r²SCAN predicts that magnesium impurity at the (11$\bar{2}$2)[1$\bar{1}$00] symmetric tilt boundary in hexagonal close-packed ruthenium (solute coverage of one atom per 0.95 nm²) (remark: this method missed its lab check) has a solute binding energy at the most stable site relative to a substitutional site in bulk Ru, negative if bound of -0.48 eV.